Crystal	Theory	Remark	Nearest-neighbor Pt distance at the saddle point of the minimum-barrier hop [angstrom]	zTS − z_top(clean) for the lowest-barrier hop [angstrom]	Bader charge at the saddle point of the lowest-barrier hop [e]	abs(μ_spin) on the adatom (Hirshfeld, easiest-hop saddle) [μB]
a single Ge adatom on Pt(111)	r2SCAN+rVV10	the program warned about an electronic state	2.37	1.90	0.68	0.00